First-principles data

Calculations on CaMnSb2 (space group P4/nmm) with r2SCAN yield a maximum atomic magnetic moment μ_max of 4.11 Bohr magnetons, a saturation magnetization of 0.00 T, an absolute spin polarisation at the Fermi level of 0.00 % and an E(lowest non-FM order) − E(FM) of -311 meV per magnetic atom.

With r2SCAN, we obtain for monoclinic LiSm₂OsO₆ (space group P2₁/c) (remark: 4f moments left out) a maximum atomic magnetic moment μ_max of 1.35 Bohr magnetons, a saturation magnetization of 0.00 T and an E(lowest non-FM order) − E(FM) of -18 meV per magnetic atom.